When Sc2MnAuC [P4/mmm] (2 GPa) is calculated with AM05 (remark: not the ground state), the theoretical electronic band gap is 0.00 eV.

When K3RbGe2As4 [Cm] (-1% uniaxial strain along [100]) is calculated with hybrid DFT (HSE06), the theoretical electronic band gap is 1.61 eV.

We ran PBEsol+D3(BJ) on Ba2Sr2AsSbBr2 [P2/m] and found that its theoretical electronic band gap is 0.89 eV.

When ReRh2 [Cmcm] is calculated with vdW-DF-cx, the theoretical electronic band gap is 0.00 eV.

When ZrWTi2Si4 [Pm] is calculated with hybrid DFT (HSE06), the theoretical electronic band gap is 0.00 eV.

When B3 beryllium selenide ((111) in-plane biaxial strain of -2.4%) is calculated with CAM-B3LYP, the theoretical electronic band gap is 6.28 eV. As measured, unstrained BeSe (adamantine, F-43m) has a band gap of 4.3 eV (300 K).

When Zr2Cu3Si [R-3m] is calculated with hybrid DFT (HSE06), the theoretical electronic band gap is 0.00 eV.

When Cu2ZnY2Se5 [Cm] (same cell size and shape as Cu2ZnIn2Se5) is calculated with hybrid DFT (HSE06), the theoretical electronic band gap is 1.61 eV.

When Ba2CaZn3O3S3 [R3] is calculated with evGW@r2SCAN, the theoretical electronic band gap is 4.49 eV.

We ran mBJ on LaMnSbO6 [P312] and found that its theoretical electronic band gap is 3.47 eV.

When B2 CoGa (9 GPa) is calculated with PBEsol+DMFT, the theoretical electronic band gap is 0.00 eV.

We ran r2SCAN+rVV10 on ScCoNiB2 [I-4m2] and found that its theoretical electronic band gap is 0.00 eV.